Relaxed structures from a DFT study of these cases:
- a 2-atom Ni cluster on hydroxylated monoclinic HfO2(-111), with 2.3 terminal OH and 2.3 bridging OH per nm²
- a single Ni adatom on hydroxylated monoclinic HfO2(-111), with 2.3 terminal OH and 2.3 bridging OH per nm²
- a 3-atom Ni cluster on hydroxylated monoclinic HfO2(-111), with 2.3 terminal OH and 2.3 bridging OH per nm²
- a 4-atom Ni cluster on hydroxylated monoclinic HfO2(-111), with 2.3 terminal OH and 2.3 bridging OH per nm²
- a 5-atom Ni cluster on hydroxylated monoclinic HfO2(-111), with 2.3 terminal OH and 2.3 bridging OH per nm²
- a 6-atom Ni cluster on hydroxylated monoclinic HfO2(-111), with 2.3 terminal OH and 2.3 bridging OH per nm²

They can include metastable forms and reference structures, such as a clean host or a free molecule. Learned potentials proposed many of the starting structures, and made any amorphous part.

A slab (H12Hf36Ni3O78, net moment 2 μB), relaxed in r2SCAN+rVV10 with the first 45 atoms held:
129
Lattice="11.8704 0 0 -4.9449 11.0328 0 0 0 29.8" pbc="T T F"
H 5.752 0.768 2.002
H 0.146 4.445 2.002
H 6.412 8.123 2.002
O 6.536 0.736 2.554
O 0.931 4.414 2.554
O 7.197 8.091 2.554
H 7.313 2.318 2.788
H 1.708 5.995 2.788
H -3.897 9.673 2.788
O 7.826 3.063 3.194
O 2.221 6.74 3.194
O -3.384 10.418 3.194
O 10.59 0.437 3.717
O 4.985 4.115 3.717
O -0.62 7.792 3.717
O 4.18 0.523 3.891
O -1.425 4.201 3.891
O 4.84 7.878 3.891
O 1.743 1.993 4.308
Hf 9.5 2.306 4.263
O 8.008 5.67 4.308
Hf 3.895 5.984 4.263
O 2.403 9.348 4.308
Hf -1.71 9.662 4.263
Hf 6.26 0.164 4.484
O 8.253 0.694 4.527
Hf 3.756 2.563 4.467
Hf 0.655 3.842 4.484
O 2.648 4.372 4.527
Hf -1.849 6.241 4.467
Hf 6.92 7.519 4.484
O -2.957 8.05 4.527
Hf 4.416 9.918 4.467
Hf 0.508 0.409 4.787
Hf 6.773 4.087 4.787
Hf 1.168 7.764 4.787
O 5.818 2.115 5.187
O 0.212 5.793 5.187
O 6.478 9.47 5.187
O -0.556 2.245 5.378
O 5.71 5.923 5.378
O 0.105 9.6 5.378
O 8.502 3.201 5.728
O 2.897 6.879 5.728
O -2.708 10.556 5.728
O 3.704 2.767 6.434
O -1.912 6.43 6.433
O 4.356 10.124 6.434
O 6.617 0.16 6.798
O 1.002 3.823 6.796
O 7.268 7.504 6.781
O 0.201 0.302 6.944
O 6.469 3.973 6.94
O 0.863 7.65 6.937
Hf 5.494 1.982 7.295
Hf -0.117 5.655 7.297
Hf 6.152 9.332 7.29
Hf 5.993 5.953 7.543
Hf 0.39 9.633 7.542
O 4.23 0.414 7.617
Hf -0.271 2.275 7.596
O -1.374 4.087 7.642
O 4.882 7.763 7.618
O 9.619 1.684 7.697
O 4.015 5.352 7.677
Hf 2.906 7.165 7.748
O -1.584 9.039 7.666
Hf -2.7 10.852 7.746
Hf 8.523 3.507 7.756
Hf 8.361 0.114 7.995
Hf 2.747 3.786 7.985
Hf -2.852 7.479 7.974
O 1.786 1.794 8.345
O 8.023 5.481 8.347
O 2.426 9.142 8.342
O 7.244 1.972 8.536
O 1.622 5.624 8.513
O -3.977 9.314 8.493
O 4.544 2.992 8.845
O -1.052 6.695 8.84
O 5.199 10.342 8.839
O -0.266 2.473 9.633
O 5.973 6.198 9.58
O 0.377 9.887 9.575
O 8.821 3.591 9.949
O 3.185 7.193 9.915
O -2.407 10.872 9.917
O 2.413 3.654 10.085
O -3.182 7.355 10.05
O 3.049 10.989 10.085
Hf 1.46 1.651 10.506
Hf 7.705 5.377 10.509
Hf 2.134 9.033 10.491
O 6.262 8.704 10.728
O 5.616 1.401 10.792
Hf 7.603 1.966 10.772
Hf 4.477 3.212 10.8
O -0.056 5.096 10.793
Hf 1.955 5.604 10.788
Hf -1.107 6.944 10.805
Hf -3.624 9.273 10.808
Hf 5.153 10.506 10.801
O 0.244 0.06 11.038
O 6.481 3.779 10.986
Hf 4.986 7.127 11.046
O 0.903 7.458 11.003
Hf -0.598 10.833 11.031
Hf -1.286 3.485 11.154
O 9.651 1.435 11.318
O 4.038 5.241 11.4
O -1.547 8.947 11.419
O 3.285 1.649 11.565
O 3.916 8.983 11.576
O -2.426 5.556 11.669
O 6.651 6.378 12.119
O 1.079 10.049 12.104
O 0.626 2.698 12.171
H 1.183 3.5 12.415
H 7.174 7.135 12.504
H 1.638 10.729 12.529
O 1.733 5.002 12.735
O 7.962 8.637 12.722
O 7.429 1.412 12.821
Ni 9.124 2.373 13.056
H 2.553 4.988 13.238
H 6.711 1.792 13.334
H -3.129 8.598 13.283
Ni 9.372 4.65 13.375
Ni -0.751 3.248 13.553

A slab (H12Hf36Ni3O78, net moment 2 μB), relaxed in r2SCAN+rVV10 with the first 45 atoms held:
129
Lattice="11.8704 0 0 -4.9449 11.0328 0 0 0 29.8" pbc="T T F"
H 5.752 0.768 2.002
H 0.146 4.445 2.002
H 6.412 8.123 2.002
O 6.536 0.736 2.554
O 0.931 4.414 2.554
O 7.197 8.091 2.554
H 7.313 2.318 2.788
H 1.708 5.995 2.788
H -3.897 9.673 2.788
O 7.826 3.063 3.194
O 2.221 6.74 3.194
O -3.384 10.418 3.194
O 10.59 0.437 3.717
O 4.985 4.115 3.717
O -0.62 7.792 3.717
O 4.18 0.523 3.891
O -1.425 4.201 3.891
O 4.84 7.878 3.891
O 1.743 1.993 4.308
Hf 9.5 2.306 4.263
O 8.008 5.67 4.308
Hf 3.895 5.984 4.263
O 2.403 9.348 4.308
Hf -1.71 9.662 4.263
Hf 6.26 0.164 4.484
O 8.253 0.694 4.527
Hf 3.756 2.563 4.467
Hf 0.655 3.842 4.484
O 2.648 4.372 4.527
Hf -1.849 6.241 4.467
Hf 6.92 7.519 4.484
O -2.957 8.05 4.527
Hf 4.416 9.918 4.467
Hf 0.508 0.409 4.787
Hf 6.773 4.087 4.787
Hf 1.168 7.764 4.787
O 5.818 2.115 5.187
O 0.212 5.793 5.187
O 6.478 9.47 5.187
O -0.556 2.245 5.378
O 5.71 5.923 5.378
O 0.105 9.6 5.378
O 8.502 3.201 5.728
O 2.897 6.879 5.728
O -2.708 10.556 5.728
O 3.687 2.772 6.435
O -1.901 6.443 6.435
O 4.362 10.129 6.432
O 6.612 0.15 6.794
O 1.018 3.826 6.802
O 7.272 7.506 6.784
O 0.207 0.305 6.942
O 6.475 3.981 6.943
O 0.867 7.646 6.949
Hf 5.466 1.994 7.316
Hf -0.099 5.651 7.301
Hf 6.153 9.334 7.292
Hf -0.264 2.287 7.544
Hf 5.994 5.958 7.549
Hf 0.391 9.635 7.549
O 4.222 0.402 7.607
O -1.38 4.095 7.612
O 4.879 7.774 7.607
O 9.622 1.686 7.673
Hf 8.515 3.503 7.741
O 4.024 5.359 7.688
O -1.586 9.037 7.671
Hf 2.905 7.161 7.753
Hf -2.698 10.853 7.753
Hf 8.358 0.118 7.971
Hf 2.79 3.774 8.04
Hf -2.846 7.479 7.976
O 8.035 5.486 8.348
O 2.432 9.153 8.347
O 1.762 1.802 8.377
O 7.24 1.956 8.515
O 1.639 5.61 8.54
O -3.98 9.308 8.501
O -1.056 6.685 8.849
O 5.2 10.363 8.845
O 4.531 2.958 8.853
O -0.297 2.534 9.584
O 5.978 6.253 9.577
O 0.378 9.874 9.591
O 8.826 3.534 9.904
O 3.198 7.218 9.911
O -2.398 10.866 9.901
O -3.177 7.354 10.083
O 3.066 11.027 10.084
O 2.486 3.648 10.19
Hf 1.442 1.674 10.513
Hf 7.735 5.387 10.48
Hf 2.13 9.033 10.488
Hf 7.587 1.954 10.725
O -0.018 5.073 10.741
O 5.582 1.369 10.795
O 6.513 3.792 10.826
Hf -1.115 6.887 10.81
O 6.265 8.791 10.757
Hf -3.62 9.294 10.809
Hf 5.146 10.592 10.802
Hf 1.973 5.617 10.851
O 0.229 0.11 10.999
Hf 4.529 3.166 10.966
Hf -1.264 3.485 11.043
Hf 4.996 7.222 11.026
O 0.901 7.45 11.017
Hf -0.62 10.774 11.082
O 9.609 1.577 11.413
O -1.547 8.912 11.429
O -2.353 5.347 11.568
O 4.017 5.466 11.593
O 3.917 9.059 11.564
O 3.121 1.43 11.719
O 0.39 2.714 12.105
O 6.662 6.376 12.096
O 1.096 10.027 12.119
H 0.894 3.489 12.495
H 7.181 7.098 12.534
H 1.589 10.718 12.591
O 1.624 4.969 12.746
O 7.961 8.701 12.731
O 7.343 1.652 12.828
Ni 4.794 4.466 13.08
Ni 3.769 2.417 13.218
H 8.198 1.598 13.271
H 2.409 4.825 13.3
H -3.132 8.676 13.296
Ni 5.901 2.6 13.711

A slab (H12Hf36Ni3O78, net moment 2 μB), relaxed in r2SCAN+rVV10 with the first 45 atoms held:
129
Lattice="11.8704 0 0 -4.9449 11.0328 0 0 0 29.8" pbc="T T F"
H 5.752 0.768 2.002
H 0.146 4.445 2.002
H 6.412 8.123 2.002
O 6.536 0.736 2.554
O 0.931 4.414 2.554
O 7.197 8.091 2.554
H 7.313 2.318 2.788
H 1.708 5.995 2.788
H -3.897 9.673 2.788
O 7.826 3.063 3.194
O 2.221 6.74 3.194
O -3.384 10.418 3.194
O 10.59 0.437 3.717
O 4.985 4.115 3.717
O -0.62 7.792 3.717
O 4.18 0.523 3.891
O -1.425 4.201 3.891
O 4.84 7.878 3.891
O 1.743 1.993 4.308
Hf 9.5 2.306 4.263
O 8.008 5.67 4.308
Hf 3.895 5.984 4.263
O 2.403 9.348 4.308
Hf -1.71 9.662 4.263
Hf 6.26 0.164 4.484
O 8.253 0.694 4.527
Hf 3.756 2.563 4.467
Hf 0.655 3.842 4.484
O 2.648 4.372 4.527
Hf -1.849 6.241 4.467
Hf 6.92 7.519 4.484
O -2.957 8.05 4.527
Hf 4.416 9.918 4.467
Hf 0.508 0.409 4.787
Hf 6.773 4.087 4.787
Hf 1.168 7.764 4.787
O 5.818 2.115 5.187
O 0.212 5.793 5.187
O 6.478 9.47 5.187
O -0.556 2.245 5.378
O 5.71 5.923 5.378
O 0.105 9.6 5.378
O 8.502 3.201 5.728
O 2.897 6.879 5.728
O -2.708 10.556 5.728
O 3.707 2.769 6.434
O -1.914 6.428 6.431
O 4.353 10.119 6.434
O 6.619 0.163 6.8
O 1.003 3.821 6.792
O 7.267 7.499 6.782
O 0.199 0.301 6.941
O 6.472 3.972 6.941
O 0.865 7.653 6.937
Hf 5.493 1.984 7.296
Hf -0.117 5.653 7.295
Hf 6.151 9.329 7.289
Hf 5.997 5.95 7.549
Hf 0.391 9.633 7.541
O 4.23 0.415 7.614
Hf -0.272 2.273 7.585
O -1.375 4.086 7.633
O 4.884 7.762 7.629
O 9.614 1.682 7.687
O 4.018 5.352 7.677
O -1.582 9.04 7.665
Hf -2.7 10.854 7.744
Hf 8.526 3.509 7.76
Hf 2.904 7.162 7.751
Hf 8.363 0.115 7.992
Hf 2.746 3.791 7.983
Hf -2.851 7.48 7.969
O 1.784 1.797 8.337
O 2.429 9.142 8.349
O 8.027 5.473 8.359
O 7.243 1.976 8.547
O 1.62 5.623 8.506
O -3.978 9.317 8.485
O 4.545 2.992 8.85
O -1.053 6.694 8.833
O 5.202 10.347 8.838
O -0.292 2.449 9.617
O 5.976 6.187 9.587
O 0.383 9.896 9.574
O 3.178 7.182 9.921
O -2.402 10.869 9.911
O 8.852 3.577 9.975
O -3.187 7.365 10.037
O 2.411 3.655 10.078
O 3.068 11.003 10.088
Hf 1.46 1.658 10.492
Hf 7.713 5.377 10.531
Hf 2.133 9.026 10.492
O 6.253 8.708 10.722
O 5.618 1.401 10.802
Hf 7.6 1.963 10.769
Hf 4.474 3.213 10.804
O -0.077 5.083 10.795
Hf 1.947 5.587 10.816
Hf -1.107 6.953 10.795
Hf -3.627 9.274 10.801
Hf 5.159 10.507 10.798
O 0.24 0.055 11.011
O 6.49 3.769 10.996
Hf 4.982 7.123 11.04
O 0.898 7.455 10.997
Hf -0.602 10.83 11.029
Hf -1.243 3.446 11.195
O 9.65 1.454 11.4
O 4.037 5.231 11.404
O -1.55 8.951 11.421
O 3.277 1.651 11.562
O 3.914 8.988 11.572
O -2.441 5.627 11.682
O 0.529 2.666 12.08
O 6.638 6.385 12.119
O 1.076 10.038 12.101
H 7.167 7.134 12.511
H 1.642 10.719 12.516
H 0.994 3.394 12.557
O 7.955 8.647 12.716
O 7.448 1.349 12.805
O 1.705 5.039 12.75
Ni 9.172 2.24 13.193
Ni 9.461 4.506 13.152
H 6.743 1.719 13.344
H 2.504 5.028 13.284
H -3.131 8.596 13.268
Ni 10.057 3.251 14.868

A slab (H12Hf36Ni3O78, net moment 2 μB), relaxed in r2SCAN+rVV10 with the first 45 atoms held:
129
Lattice="11.8704 0 0 -4.9449 11.0328 0 0 0 29.8" pbc="T T F"
H 5.752 0.768 2.002
H 0.146 4.445 2.002
H 6.412 8.123 2.002
O 6.536 0.736 2.554
O 0.931 4.414 2.554
O 7.197 8.091 2.554
H 7.313 2.318 2.788
H 1.708 5.995 2.788
H -3.897 9.673 2.788
O 7.826 3.063 3.194
O 2.221 6.74 3.194
O -3.384 10.418 3.194
O 10.59 0.437 3.717
O 4.985 4.115 3.717
O -0.62 7.792 3.717
O 4.18 0.523 3.891
O -1.425 4.201 3.891
O 4.84 7.878 3.891
O 1.743 1.993 4.308
Hf 9.5 2.306 4.263
O 8.008 5.67 4.308
Hf 3.895 5.984 4.263
O 2.403 9.348 4.308
Hf -1.71 9.662 4.263
Hf 6.26 0.164 4.484
O 8.253 0.694 4.527
Hf 3.756 2.563 4.467
Hf 0.655 3.842 4.484
O 2.648 4.372 4.527
Hf -1.849 6.241 4.467
Hf 6.92 7.519 4.484
O -2.957 8.05 4.527
Hf 4.416 9.918 4.467
Hf 0.508 0.409 4.787
Hf 6.773 4.087 4.787
Hf 1.168 7.764 4.787
O 5.818 2.115 5.187
O 0.212 5.793 5.187
O 6.478 9.47 5.187
O -0.556 2.245 5.378
O 5.71 5.923 5.378
O 0.105 9.6 5.378
O 8.502 3.201 5.728
O 2.897 6.879 5.728
O -2.708 10.556 5.728
O 3.697 2.768 6.434
O -1.905 6.443 6.434
O 4.357 10.114 6.433
O 6.612 0.148 6.783
O 1.01 3.833 6.792
O 7.268 7.501 6.8
O 0.204 0.296 6.937
O 6.468 3.983 6.947
O 0.866 7.651 6.942
Hf 5.495 1.978 7.29
Hf -0.114 5.657 7.292
Hf 6.151 9.333 7.295
Hf -0.271 2.276 7.542
Hf 0.392 9.631 7.545
O 4.226 0.41 7.612
O -1.378 4.091 7.618
Hf 5.989 5.959 7.606
O 4.887 7.767 7.632
O 9.625 1.685 7.671
Hf 8.508 3.498 7.747
O 4.013 5.359 7.696
O -1.586 9.031 7.676
Hf -2.695 10.846 7.746
Hf 2.915 7.181 7.755
Hf 8.36 0.122 7.979
Hf 2.755 3.787 7.989
Hf -2.855 7.468 7.985
O 1.766 1.788 8.343
O 8.039 5.474 8.356
O 2.429 9.155 8.351
O 7.234 1.96 8.495
O 1.63 5.637 8.527
O -3.977 9.307 8.511
O 4.541 2.987 8.84
O -1.058 6.671 8.844
O 5.217 10.368 8.84
O -0.28 2.534 9.576
O 5.986 6.195 9.647
O 0.379 9.885 9.575
O 8.801 3.525 9.918
O 3.205 7.223 9.932
O -2.404 10.877 9.911
O 8.029 0.008 10.059
O 2.398 3.635 10.083
O -3.179 7.338 10.085
Hf 1.477 1.676 10.494
Hf 7.719 5.345 10.503
Hf 2.127 9.044 10.511
O 5.607 1.363 10.737
Hf 7.592 1.924 10.81
Hf 4.496 3.159 10.802
O 0.004 5.076 10.786
Hf 1.991 5.634 10.755
Hf -1.123 6.89 10.799
O 6.255 8.769 10.804
Hf -3.627 9.292 10.787
Hf 5.158 10.598 10.801
O 0.253 0.103 11.003
Hf -1.263 3.473 11.029
O 6.509 3.755 11.036
O 0.886 7.45 10.996
Hf -0.6 10.807 11.042
Hf 4.954 7.218 11.176
O 4.041 5.128 11.339
O 9.666 1.589 11.418
O -1.548 8.922 11.402
O 3.904 9.123 11.537
O 3.261 1.634 11.576
O -2.327 5.332 11.566
O 0.42 2.696 12.105
O 1.07 10.056 12.11
O 6.891 6.416 12.174
H 7.454 7.224 12.409
H 0.979 3.38 12.524
H 1.592 10.809 12.503
O 7.311 1.303 12.73
O -3.84 8.683 12.739
O 1.826 5.089 12.81
Ni 3.547 5.986 13.058
H -3.011 8.655 13.225
H 8.101 1.261 13.275
H 1.116 5.475 13.33
Ni 5.606 6.764 13.589
Ni 3.831 7.743 14.421

A slab (H12Hf36Ni3O78, net moment 2 μB), relaxed in r2SCAN+rVV10 with the first 45 atoms held:
129
Lattice="11.8704 0 0 -4.9449 11.0328 0 0 0 29.8" pbc="T T F"
H 5.752 0.768 2.002
H 0.146 4.445 2.002
H 6.412 8.123 2.002
O 6.536 0.736 2.554
O 0.931 4.414 2.554
O 7.197 8.091 2.554
H 7.313 2.318 2.788
H 1.708 5.995 2.788
H -3.897 9.673 2.788
O 7.826 3.063 3.194
O 2.221 6.74 3.194
O -3.384 10.418 3.194
O 10.59 0.437 3.717
O 4.985 4.115 3.717
O -0.62 7.792 3.717
O 4.18 0.523 3.891
O -1.425 4.201 3.891
O 4.84 7.878 3.891
O 1.743 1.993 4.308
Hf 9.5 2.306 4.263
O 8.008 5.67 4.308
Hf 3.895 5.984 4.263
O 2.403 9.348 4.308
Hf -1.71 9.662 4.263
Hf 6.26 0.164 4.484
O 8.253 0.694 4.527
Hf 3.756 2.563 4.467
Hf 0.655 3.842 4.484
O 2.648 4.372 4.527
Hf -1.849 6.241 4.467
Hf 6.92 7.519 4.484
O -2.957 8.05 4.527
Hf 4.416 9.918 4.467
Hf 0.508 0.409 4.787
Hf 6.773 4.087 4.787
Hf 1.168 7.764 4.787
O 5.818 2.115 5.187
O 0.212 5.793 5.187
O 6.478 9.47 5.187
O -0.556 2.245 5.378
O 5.71 5.923 5.378
O 0.105 9.6 5.378
O 8.502 3.201 5.728
O 2.897 6.879 5.728
O -2.708 10.556 5.728
O 3.716 2.778 6.434
O -1.899 6.475 6.429
O 4.355 10.144 6.436
O 6.63 0.156 6.806
O 1.014 3.83 6.778
O 7.275 7.514 6.796
O 0.203 0.305 6.946
O 0.862 7.661 6.939
O 6.477 3.971 6.954
Hf 5.509 1.972 7.295
Hf -0.115 5.661 7.289
Hf 6.126 9.347 7.323
Hf -0.268 2.287 7.545
Hf 0.393 9.647 7.54
O 4.224 0.416 7.575
O -1.394 4.099 7.557
Hf 6.001 5.965 7.555
O 4.877 7.752 7.573
O 9.632 1.682 7.727
Hf 8.516 3.498 7.748
O 4.033 5.343 7.696
Hf 2.91 7.166 7.748
O -1.579 9.047 7.697
Hf -2.697 10.862 7.744
Hf 8.395 0.094 8.044
Hf 2.758 3.794 7.974
Hf -2.853 7.487 7.979
O 1.78 1.808 8.335
O 8.05 5.49 8.335
O 2.409 9.147 8.358
O 1.625 5.627 8.491
O -3.969 9.322 8.515
O 7.239 1.943 8.559
O -1.075 6.67 8.848
O 4.543 2.93 8.87
O 5.145 10.253 8.876
O -0.229 2.686 9.544
O 6.018 6.256 9.588
O 0.387 9.976 9.59
O 8.829 3.581 9.904
O 3.226 7.177 9.88
O -2.354 10.9 9.906
O 2.447 3.691 10.075
O -3.181 7.38 10.102
O 3.088 11.003 10.189
Hf 1.477 1.729 10.468
Hf 7.762 5.38 10.474
Hf 2.123 9.02 10.471
O 0.22 0.163 10.698
Hf 7.629 1.985 10.789
Hf 4.504 3.226 10.817
O 0.012 5.131 10.769
Hf 2.003 5.625 10.791
Hf -1.114 6.924 10.804
Hf -3.617 9.359 10.753
O 6.508 3.799 10.894
O 0.892 7.476 10.938
O 6.287 8.737 10.868
O 5.659 1.417 11.014
Hf -1.229 3.548 11.037
Hf 5.185 10.576 10.979
Hf 5.009 7.12 11.102
Hf -0.6 10.842 11.072
O 9.723 1.663 11.299
O 4.078 5.232 11.42
O -1.582 8.942 11.437
O 3.26 1.675 11.555
O -2.332 5.386 11.574
O 3.791 8.775 11.65
O 0.441 2.73 12.077
O 6.705 6.283 12.127
O 1.059 9.977 12.14
H 0.96 3.457 12.507
H 1.643 10.561 12.646
O 1.72 5.069 12.727
H 7.16 6.826 12.778
O -3.824 9.707 12.822
O 7.807 1.983 12.864
Ni 9.484 0.857 13.132
Ni 4.371 9.57 13.243
H 2.507 5.058 13.279
H -3.079 9.518 13.4
H 7.102 2.103 13.503
Ni 6.339 10.466 13.461

A slab (H12Hf36Ni3O78, net moment 2 μB), relaxed in r2SCAN+rVV10 with the first 45 atoms held:
129
Lattice="11.8704 0 0 -4.9449 11.0328 0 0 0 29.8" pbc="T T F"
H 5.752 0.768 2.002
H 0.146 4.445 2.002
H 6.412 8.123 2.002
O 6.536 0.736 2.554
O 0.931 4.414 2.554
O 7.197 8.091 2.554
H 7.313 2.318 2.788
H 1.708 5.995 2.788
H -3.897 9.673 2.788
O 7.826 3.063 3.194
O 2.221 6.74 3.194
O -3.384 10.418 3.194
O 10.59 0.437 3.717
O 4.985 4.115 3.717
O -0.62 7.792 3.717
O 4.18 0.523 3.891
O -1.425 4.201 3.891
O 4.84 7.878 3.891
O 1.743 1.993 4.308
Hf 9.5 2.306 4.263
O 8.008 5.67 4.308
Hf 3.895 5.984 4.263
O 2.403 9.348 4.308
Hf -1.71 9.662 4.263
Hf 6.26 0.164 4.484
O 8.253 0.694 4.527
Hf 3.756 2.563 4.467
Hf 0.655 3.842 4.484
O 2.648 4.372 4.527
Hf -1.849 6.241 4.467
Hf 6.92 7.519 4.484
O -2.957 8.05 4.527
Hf 4.416 9.918 4.467
Hf 0.508 0.409 4.787
Hf 6.773 4.087 4.787
Hf 1.168 7.764 4.787
O 5.818 2.115 5.187
O 0.212 5.793 5.187
O 6.478 9.47 5.187
O -0.556 2.245 5.378
O 5.71 5.923 5.378
O 0.105 9.6 5.378
O 8.502 3.201 5.728
O 2.897 6.879 5.728
O -2.708 10.556 5.728
O 3.691 2.775 6.437
O -1.891 6.454 6.443
O 4.368 10.141 6.424
O 6.608 0.162 6.775
O 1.021 3.844 6.808
O 7.283 7.501 6.795
O 0.201 0.3 6.936
O 6.466 3.986 6.948
O 0.863 7.64 6.952
Hf 5.48 1.985 7.298
Hf -0.106 5.654 7.3
Hf 6.156 9.335 7.289
Hf -0.269 2.289 7.539
Hf 0.393 9.636 7.533
O 4.219 0.401 7.594
O -1.385 4.095 7.583
Hf 5.988 5.967 7.585
O 4.878 7.774 7.56
O 9.634 1.697 7.699
O 4.013 5.36 7.704
Hf 2.918 7.186 7.742
O -1.577 9.015 7.702
Hf 8.505 3.508 7.757
Hf -2.696 10.836 7.753
Hf 8.357 0.136 7.958
Hf 2.771 3.782 8.028
Hf -2.853 7.459 7.999
O 2.432 9.179 8.309
O 1.748 1.778 8.351
O 8.03 5.48 8.367
O 7.228 1.967 8.499
O -3.978 9.302 8.507
O 1.637 5.629 8.586
O 5.199 10.353 8.828
O 4.516 2.947 8.859
O -1.061 6.596 8.892
O -0.256 2.639 9.58
O 6.001 6.298 9.601
O 0.395 9.899 9.564
O 8.81 3.542 9.921
O 3.249 7.289 9.859
O -2.385 10.87 9.911
O 8.029 0.019 10.044
O 2.402 3.611 10.128
O -3.172 7.351 10.101
Hf 1.458 1.678 10.482
Hf 7.696 5.386 10.514
Hf 2.162 9.076 10.466
O 5.587 1.358 10.785
Hf 7.589 1.94 10.798
Hf 2.055 5.698 10.764
Hf -1.096 6.894 10.841
O 6.243 8.78 10.791
Hf -3.635 9.284 10.806
Hf 5.155 10.618 10.781
O 0.236 0.109 10.932
Hf 4.508 3.16 10.87
O 0.912 7.489 10.912
O 6.51 3.762 10.996
Hf -1.259 3.495 11.063
O 0.104 5.115 11.089
O 4.163 5.185 11.117
Hf 4.945 7.227 11.145
Hf -0.584 10.753 11.056
O 9.667 1.613 11.4
O -1.533 8.898 11.437
O -2.342 5.344 11.555
O 3.925 9.15 11.557
O 3.201 1.484 11.684
O 0.357 2.6 12.127
O 6.661 6.402 12.127
O 1.111 10.029 12.106
O 3.192 6.791 12.521
H 7.18 7.13 12.548
H 1.621 10.794 12.491
O 7.333 1.295 12.713
H 0.936 3.146 12.7
O -3.893 8.754 12.75
Ni 3.375 4.837 12.887
H 2.785 7.454 13.088
Ni 3.15 2.575 13.201
H 8.124 1.264 13.258
H -3.095 8.719 13.283
Ni 2.501 3.959 14.744

A slab (H12Hf36Ni3O78, net moment 2 μB), relaxed in r2SCAN+rVV10 with the first 45 atoms held:
129
Lattice="11.8704 0 0 -4.9449 11.0328 0 0 0 29.8" pbc="T T F"
H 5.752 0.768 2.002
H 0.146 4.445 2.002
H 6.412 8.123 2.002
O 6.536 0.736 2.554
O 0.931 4.414 2.554
O 7.197 8.091 2.554
H 7.313 2.318 2.788
H 1.708 5.995 2.788
H -3.897 9.673 2.788
O 7.826 3.063 3.194
O 2.221 6.74 3.194
O -3.384 10.418 3.194
O 10.59 0.437 3.717
O 4.985 4.115 3.717
O -0.62 7.792 3.717
O 4.18 0.523 3.891
O -1.425 4.201 3.891
O 4.84 7.878 3.891
O 1.743 1.993 4.308
Hf 9.5 2.306 4.263
O 8.008 5.67 4.308
Hf 3.895 5.984 4.263
O 2.403 9.348 4.308
Hf -1.71 9.662 4.263
Hf 6.26 0.164 4.484
O 8.253 0.694 4.527
Hf 3.756 2.563 4.467
Hf 0.655 3.842 4.484
O 2.648 4.372 4.527
Hf -1.849 6.241 4.467
Hf 6.92 7.519 4.484
O -2.957 8.05 4.527
Hf 4.416 9.918 4.467
Hf 0.508 0.409 4.787
Hf 6.773 4.087 4.787
Hf 1.168 7.764 4.787
O 5.818 2.115 5.187
O 0.212 5.793 5.187
O 6.478 9.47 5.187
O -0.556 2.245 5.378
O 5.71 5.923 5.378
O 0.105 9.6 5.378
O 8.502 3.201 5.728
O 2.897 6.879 5.728
O -2.708 10.556 5.728
O 3.709 2.769 6.434
O -1.915 6.424 6.43
O 4.352 10.119 6.434
O 6.621 0.164 6.803
O 1.003 3.82 6.791
O 7.264 7.495 6.782
O 0.198 0.302 6.936
O 6.472 3.973 6.941
O 0.865 7.653 6.936
Hf 5.495 1.984 7.297
Hf -0.121 5.653 7.298
Hf 6.148 9.326 7.288
Hf 0.392 9.632 7.541
O 4.233 0.415 7.614
Hf -0.271 2.269 7.581
O -1.373 4.083 7.633
Hf 5.997 5.947 7.551
O 4.881 7.76 7.631
O 9.615 1.682 7.69
O 4.014 5.351 7.678
O -1.58 9.039 7.663
Hf -2.699 10.853 7.739
Hf 8.528 3.514 7.765
Hf 2.902 7.161 7.752
Hf 8.364 0.117 7.993
Hf 2.746 3.79 7.979
Hf -2.851 7.483 7.963
O 1.79 1.792 8.331
O 8.025 5.471 8.364
O 2.428 9.139 8.352
O 1.612 5.62 8.511
O -3.979 9.323 8.475
O 7.247 1.984 8.551
O 4.546 2.991 8.849
O -1.056 6.691 8.836
O 5.199 10.344 8.835
O -0.285 2.432 9.614
O 5.972 6.182 9.589
O 0.378 9.889 9.576
O 3.164 7.174 9.923
O -2.399 10.862 9.908
O 8.868 3.588 9.997
O -3.192 7.38 10.018
O 2.406 3.65 10.072
O 3.065 11.003 10.087
Hf 1.474 1.643 10.481
Hf 7.715 5.386 10.547
Hf 2.128 9.019 10.493
O 6.246 8.702 10.716
O 5.624 1.401 10.803
Hf 7.603 1.966 10.77
Hf 4.477 3.215 10.802
O -0.112 5.074 10.814
Hf 1.928 5.576 10.81
Hf -1.121 6.959 10.803
Hf -3.632 9.27 10.802
Hf 5.157 10.497 10.795
O 0.239 0.051 11.004
O 6.492 3.771 10.999
Hf 4.972 7.116 11.037
O 0.892 7.447 11.003
Hf -0.601 10.828 11.029
Hf -1.218 3.388 11.218
O 9.647 1.435 11.408
O 4.022 5.226 11.405
O -1.554 8.956 11.427
O 3.285 1.648 11.555
O 3.908 8.983 11.569
O -2.501 5.736 11.737
O 0.564 2.645 12.082
O 6.611 6.384 12.128
O 1.077 10.036 12.104
H 1.03 3.394 12.537
H 7.146 7.13 12.517
H 1.642 10.713 12.523
O 1.704 4.996 12.745
O 7.944 8.645 12.714
O 7.447 1.385 12.815
Ni 9.48 4.516 13.101
Ni 9.184 2.241 13.206
H 6.73 1.755 13.339
H 2.515 4.983 13.26
H -3.139 8.574 13.26
Ni 10.288 3.263 14.731
